First-principles data

When wz-AlN with a cation-site Y concentration of 33.3% ((0001) film, biaxial strain ε = -2%, one quasi-random cation arrangement in an Al32Y16N48 cell) is calculated with DFT (PBEsol) (remark: not checked against measurements), the √(C_33^D/ρ) is 7.97 km/s. When wurtzite Al0.75Sc0.25N with Ga on 16.7% of the cation sites ((0001) film at 0% biaxial strain, one quasi-random Al28Sc12Ga8N48 cell) is calculated with DFT (PBEsol) (remark: not checked against measurements), the √(C_33^D/ρ) is 8.52 km/s. When wz-AlN with a cation-site Sc concentration of 8.33% ((0001) film, biaxial strain ε = -2%, one quasi-random cation arrangement in an Al44Sc4N48 cell) is calculated with r²SCAN+rVV10 (remark: not checked against measurements), the √(C_33^D/ρ) is 10.96 km/s. When wz-AlN:Li,P with 12.5% Li and 12.5% P as percentages of all cation sites (fully relaxed, single Al36Li6P6N48 SQS) is calculated with r²SCAN+rVV10, the √(C_33^D/ρ) is 9.65 km/s.